Simulation summary

Within DFT (r2SCAN), anatase TiO₂ (I41/amd) containing 4.6×10²⁰ cm⁻³ substitutional F on O sites (0.781% site fraction) (periodic dopants in the neutral charge state, lattice vectors of the r2SCAN-relaxed undoped host, spin-orbit effects omitted) (remark: not checked against measurements) is found to have a Fermi energy EF above the conduction-band minimum (CBM) of 0.208 eV.
Within TASK on r²SCAN geometries, Zn2SnO4 (P4122) with Cl on 3.12% of the O sites (1.5×10²¹ cm⁻³) (periodic array of neutral dopants, site beside 3 Zn and 1 Sn, at the undoped r2SCAN lattice, site symmetry 1, no spin-orbit coupling) (remark: not checked against measurements) is found to have a rigid-band EF − E_CBM of the pure host at equal electron concentration of 1.286 eV and a Fermi-level density of states N(EF) for the same number of electrons in rigid host bands of 2.3e+21 per eV per cm³.
Within DFT (r2SCAN), c-BN:Se (F-43m) with Se_N on 6.25% of N sites, 5.3×10²¹ cm⁻³ (periodic dopants in the neutral charge state, lattice vectors of the r2SCAN-relaxed undoped host, spin-orbit effects omitted) (remark: not checked against measurements) is found to have an EF − E_CBM of the pure host at equal electron concentration with a homogeneous compensating background charge of 1.132 eV.
Within LAK on r²SCAN geometries, heavily tantalum-doped β-Ga₂O₃ (C2/m) with dopants occupying 4.17% of the gallium sites (1.6×10²¹ atoms/cm³) (charge-neutral periodic doping, site bonded to 6 oxygen atoms, cell fixed to the undoped r2SCAN lattice, dopant site symmetry m, no spin-orbit interaction) (remark: not checked against measurements) is found to have a Fermi energy EF above the conduction-band minimum (CBM) of 1.361 eV.
Within DFT (r2SCAN), Te-doped GaSb (F-43m, 6.25% of Sb sites substituted, 1.1×10²¹ cm⁻³) (neutral dopants in a periodic supercell, lattice constants fixed at the undoped r2SCAN+rVV10 values, without SOC) (remark: not checked against measurements; the sampled k-points may miss some valleys) is found to have an EF − E_CBM of the pure host at equal electron concentration with a homogeneous compensating background charge of 0.645 eV.
Within TASK on r²SCAN geometries, Ia-3 In₂O₃ with 9.5×10²⁰ Br atoms/cm³ occupying 2.08% of the O positions (periodic dopants in the neutral charge state, lattice vectors of the r2SCAN-relaxed undoped host, spin-orbit effects omitted) (remark: not checked against measurements) is found to have an EF − E_CBM of the pure host at equal electron concentration with a homogeneous compensating background charge of 1.119 eV.
GaP (F-43m) with Si on 6.25% of the Ga sites (1.5×10²¹ cm⁻³) (periodic array of neutral dopants, at the undoped r2SCAN lattice, no spin-orbit coupling) was studied in HSE06 on r²SCAN geometries (remark: not checked against measurements), where its rigid-band EF − E_CBM of the pure host at equal electron concentration equals 0.336 eV and its Fermi-level density of states N(EF) for the same number of electrons in rigid host bands equals 8.9e+21 per eV per cm³.